Computed values

With mBEEF, we obtain for a neutral nitrogen vacancy in Ca3GaN (space group Pm-3m) (35-atom supercell, referenced to the pure elements) (remark: doubtful: it includes the strain energy of another functional's geometry) an E_form of 1.98 eV. With OFR2, we obtain for a neutral magnesium vacancy (next to 5 Al, 8 Mg and 1 Sr) in SrMg7Al5 (space group Cm) (26-atom supercell, referenced to the pure elements) (remark: doubtful: it includes the strain energy of another functional's geometry) an E_form of 0.92 eV. Calculations on a neutral Ni vacancy in ZrNiCuAl (space group P-3m1) (32-atom cell, from the pure elements) with HSE (remark: doubtful: it includes the strain energy of another functional's geometry) yield an E_form of 1.97 eV. With HSE, we obtain for a neutral iridium vacancy in CaTiIr2Ge (space group I-4m2) (25-atom supercell, referenced to the pure elements) (remark: doubtful: it includes the strain energy of another functional's geometry) an E_form of 2.61 eV. Calculations on a neutral O vacancy (site 10 of 10) in NbSeO5 (space group P1) (28-atom cell, from the pure elements) with optB88-vdW (remark: doubtful: it includes the strain energy of another functional's geometry) yield an E_form of 0.35 eV. With PET-OMat-S (machine-learned potential), we obtain for a neutral platinum vacancy in CoPt2Al4 (space group R-3m) (28-atom supercell, referenced to the pure elements) an E_form of 3.37 eV. With HSE, we obtain for a neutral gold vacancy (site 1 of 2) in MgAu6Ag (space group P-6m2) (24-atom supercell, referenced to the pure elements) (remark: doubtful: it includes the strain energy of another functional's geometry) an E_form of 0.67 eV. Calculations on a neutral Se-on-Ag antisite in LiAgGa2Se4 (space group I-4) (32-atom cell, from the pure elements) with r²SCAN+D3(BJ) (remark: doubtful: it includes the strain energy of another functional's geometry) yield an E_form of 1.93 eV. With GGA-PBEsol, we obtain for neutral interstitial lithium in LaBrI2 (space group P21/m) (32-atom supercell, referenced to the pure elements) an E_form of -0.15 eV. With r²SCAN, we obtain for a neutral phosphorus vacancy (next to 2 Al and 2 In) in In2Al2N3P (space group Pm) (32-atom supercell, referenced to the pure elements) an E_form of 1.02 eV. Calculations on neutral interstitial hydrogen in Cd4ZnS3Se2 (space group Cm) (30-atom supercell, referenced to the pure elements) with r²SCAN yield an E_form of 2.14 eV. Calculations on a neutral strontium vacancy (16-fold site) in Sr2Pd5P2 (space group P4/mmm) (36-atom supercell, referenced to the pure elements) with rev-vdW-DF2 (remark: doubtful: it includes the strain energy of another functional's geometry) yield an E_form of 3.55 eV.